Computed values

Crystal	Symmetry	Functional	Formation energy [eV per atom]
PtAs2O6	P-31m	r2SCAN	-0.94